First-principles data

ωB97M-V//r2SCAN+rVV10 gives the reaction OH* + HCOOH → O2CH* + H2O on methylated amorphous SiO2 (a model of SiOCH), with 2.8 Si-CH3 and 1.4 OH per nm² (1.45 nm² cell) (remark: r2SCAN+rVV10 missed its lab check on barriers; one patch of a glass that a learned potential made; the saddle covers only part of the step; the slab may have a lower form) an activation barrier (from the adsorbed state) of 1.04 eV and a transition-state energy (relative to the separated reactants) of 0.28 eV. HSE06-D3(BJ)//r2SCAN+rVV10 with a ωB97M-V cluster correction predicts that the etch step (*O)2(*SiF)SiF + HF(g) → (*O)(*SiF)SiF2 + *OH (HF breaking the Si-O back bond; O inserted in two of its back bonds) on (100) silicon with a 2×1 dimer reconstruction and every dimer atom singly F-terminated (in-plane cell area of 1.18 nm²) (remark: r2SCAN+rVV10 missed its lab check on barriers) has an activation barrier (from the adsorbed state) of 0.90 eV, a transition-state energy (relative to the separated reactants) of 0.64 eV, a reverse barrier of 1.10 eV and an overall barrier (largest rise from any state to a later one) of 0.90 eV. ωB97M-V//r2SCAN+rVV10 gives the etch step (*N)SiF3 + NH3(g) → *NH + SiF3(NH2)(g) (NH3 breaking the last Si-N back bond; once the site has reacted with 2 HF) on β-Si3N4(0001) with 6.0 × 10^14 cm⁻² NH2 and 6.0 × 10^14 cm⁻² NH (cell area 1.50 nm²) (remark: r2SCAN+rVV10 missed its lab check on barriers; a higher saddle may lie on the way; the saddle covers only a later part of the step) an activation barrier (from the adsorbed state) of 1.09 eV and a transition-state energy (relative to the separated reactants) of 0.53 eV. HSE06-D3(BJ)//r2SCAN+rVV10 with a ωB97M-V cluster correction predicts that the etch step (*Ge)(*GeH)(*Si)Si(OH) + HCl(g) → (*Ge)(*GeH)SiCl(OH) + *SiH (HCl breaking the Si-Si back bond) on Si0.5Ge0.5(100), with OH on each dimer's Si and H on its Ge, on alternate sides of the row (at the Si that starts bonded to O at 1.66, Si at 2.36, Ge at 2.40 and Ge at 2.47 Å, whose 2.36 Å bond breaks, 1.22 nm² cell) (remark: r2SCAN+rVV10 missed its lab check on barriers; a lower path may exist; one random arrangement of the alloy) has an activation barrier (from the adsorbed state) of 1.66 eV, a transition-state energy (relative to the separated reactants) of 1.19 eV and a reverse barrier of 1.86 eV. r2SCAN+rVV10 predicts that the reaction N-H* + MoO2Cl2 → N-MoO2Cl* + HCl on TiN(111) capped with a complete NH layer in place of the next N layer (supercell area of 0.93 nm²) (remark: this method missed its lab check on barriers; crowded by its periodic images; the adsorbed molecule is an ion) has an activation barrier (from the adsorbed state) of 1.29 eV. rev-vdW-DF2//r2SCAN+rVV10 predicts that the reaction O-H* + O-SiH2(NEt2)* → (O)2SiH2* + HNEt2 (later ligand exchange; following O-H* + SiH2(NEt2)2 → O-SiH2(NEt2)* + HNEt2; the grafted Si is bonded to one O of the surface) on hydroxylated alpha-Al2O3 (0001) surface with 15.3 bridging OH groups per square nanometre (surface supercell of 1.37 nm²) (remark: r2SCAN+rVV10 missed its lab check on barriers; a higher saddle may lie on the way) has an activation barrier of 0.76 eV and a reverse barrier (from the adsorbed products) of 0.35 eV. r2SCAN+rVV10 gives the reaction Ge2H6(g) + H* → GeH3* + GeH4(g) (exchange with a surface group; the molecule's Ge atom gives one of its own H atoms to the leaving group, and takes the surface's) at a surface Ge atom on H-terminated Ge(110) (surface supercell of 1.36 nm²) (remark: not checked against measurements) an activation barrier (from the adsorbed state) of 1.51 eV, a transition-state energy (relative to the separated reactants) of 1.26 eV, a reverse barrier (from the adsorbed products) of 1.63 eV and an overall barrier (largest rise from any state to a later one, desorption included) of 1.51 eV.